tetragonal KGdTe₄ (space group P4/nbm, #125) by r²SCAN -> shear modulus 17.7 GPa, Young's modulus 44 GPa
orthorhombic rubidium metavanadate (RbVO₃) (space group Pbcm, #57) by r²SCAN -> shear modulus 14 GPa, Young's modulus 36 GPa
triclinic MnTiO₂F₄ (space group P1, #1) by r²SCAN+U -> shear modulus 58.8 GPa, Young's modulus 124 GPa
tetragonal Mo₂BH (space group I4/mcm, #140) by r²SCAN -> shear modulus 138 GPa, Young's modulus 357 GPa